First-principles data

We ran MACE-MPA-0+D3(BJ) (machine-learned potential) on Ge at the Ta position (Ge_Ta) in cubic potassium tantalate (1 in 7) and found that its ΔE_sub is 5.80 eV.